transition-state theory on r²SCAN+rVV10 run on bare W(110) surface, reaction MoO2Cl2 → MoO2Cl2* (between the inhibitors) at a full inhibitor layer of ethanol (bound by EtOH → C2H5O* + ½ H2; 6.7 per nm²), less one molecule per cell,, in-plane cell area 1.48 nm², pressure of the gas 10 Pa (remark: not checked against measurements; from a constrained structure, not a true saddle; other bonds change too; the adsorbed precursor is ionized, so this holds only at about one per cell; the inhibitors move aside, over an unknown barrier; the reference layer relaxed to a lower form; the top may be a constrained point on the way into the layer; with estimated vibrations) finished: base-10 logarithm of the per-site net rate in s⁻¹ at 250 °C, assuming no competing reactions = 3.9, base-10 logarithm of the per-site net rate in s⁻¹ at 400 °C, assuming no competing reactions = 3.1, base-10 logarithm of the per-site net rate in s⁻¹ at 550 °C, assuming no competing reactions = 2.5
rev-vdW-DF2//r²SCAN+rVV10 run on pristine (100) surface of TiN, (cyclopentadienyl)indium adsorbed on a full inhibitor layer of butanethiol (bound by BuSH → C4H9S* + ½ H2; 5.6 per nm²), slab cell with a surface area of 1.78 nm² (remark: not checked against measurements; the reference layer relaxed to a lower form) finished: adsorption energy for molecular (undissociated) adsorption, negative if favorable = -0.24 eV
transition-state theory on optB88-vdW//r²SCAN+rVV10 run on methylated a-SiO2 representing SiOCH, with surface densities of 2.8 nm⁻² for Si-CH3 and 1.4 nm⁻² for OH, reaction PhPO3H2 → C6H6O3P* + H* (by O-H scission, opening one of the surface's Si-O bonds; PhPO3H2 = phenylphosphonic acid), in-plane cell area 1.45 nm², pressure of the gas 10 Pa (remark: r2SCAN+rVV10 missed its lab check on sticking probabilities; a lower path may exist; one patch of a glass that a learned potential made; the product can fall back, so it assumes a further step that takes 1 s; the slab may have a lower form; with estimated vibrations) finished: base-10 logarithm of the per-site net rate in s⁻¹ at 150 °C, assuming no competing reactions = -10.6, base-10 logarithm of the per-site net rate in s⁻¹ at 250 °C, assuming no competing reactions = -9.1, base-10 logarithm of the per-site net rate in s⁻¹ at 350 °C, assuming no competing reactions = -10.1, base-10 logarithm of the per-site net rate in s⁻¹ at 450 °C, assuming no competing reactions = -10.9
HSE06-D3(BJ)//r²SCAN+rVV10 run on hydroxylated monoclinic HfO2(-111), with 2.3 terminal OH and 2.3 bridging OH per nm², reaction BuSH → SBu* + H* (by S-H scission; BuSH = butanethiol), 1.31 nm² cell (remark: r2SCAN+rVV10 missed its lab check on barriers) finished: reaction barrier from the adsorbed state = 0.09 eV, energy of the transition state with respect to the separated reactants = -1.27 eV
rev-vdW-DF2//r²SCAN+rVV10 run on bare Ru(0001) surface, reaction CoCp2 → Co(C5H5)* + C5H5* (CoCp2 = bis(cyclopentadienyl)cobalt) at a full inhibitor layer of bis(dimethylamino)dimethylsilane (bound by SiMe2(NMe2)2 → SiC6H17N2* + ½ H2; 1.9 per nm²), slab cell with a surface area of 1.57 nm² (remark: not checked against measurements; from a constrained structure, not a true saddle; the inhibitors move aside, over an unknown barrier) finished: energy of the transition state with respect to the separated reactants = 0.49 eV, reaction barrier from the adsorbed state = 1.14 eV, ΔETS, inhibited minus uninhibited surface, each at its best site = 1.52 eV
transition-state theory on optB88-vdW//r²SCAN+rVV10 run on bare Cu(111) surface, H2 adsorbed on a full inhibitor layer of thiophene (bound by thiophene → C4H3S* + ½ H2; 4.7 per nm²), in-plane cell area 1.48 nm², pressure of the gas 10 Pa (remark: r2SCAN+rVV10 missed its lab check on layers' densities and losses) finished: base-10 logarithm of the equilibrium fractional coverage of the intact adsorbate at 250 °C, without reactions = -7.2